| Compound | Symmetry | Case | Method | Remark | CTL (+2/+1) referenced to the valence band edge, cell volume changed hydrostatically by -1.5% [eV] | CTL (+2/+1) referenced to the valence band edge, cell volume changed hydrostatically by +1.5% [eV] | Defect level E(+2/+1) − E_v, (001) biaxial strain of -2% [eV] | Defect level E(+2/+1) − E_v, (001) biaxial strain of +2% [eV] | CTL (+2/+1) referenced to the valence band edge at -1% strain, uniaxial loading along [100] [eV] | CTL (+2/+1) referenced to the valence band edge at +1% strain, uniaxial loading along [100] [eV] |
|---|---|---|---|---|---|---|---|---|---|---|
| monoclinic HfO2 | P21/c, #14 | Cu in an interstitial position, ground-state configuration in each charge state | HSE06 | the supercell may bias an open shell's anisotropy; not checked against measurements | 2.433 | 2.469 | 2.402 | 2.479 | 2.429 | 2.470 |